DFT results

Task: estimate the PET-MAD corrected by r²SCAN, by classical dynamics result for CrB-type NiB (temperature: 1400).
Answer: mean CLTE, 300 K to 1400 K (MD, DFT-corrected potential) 13.9 ×10⁻⁶ K⁻¹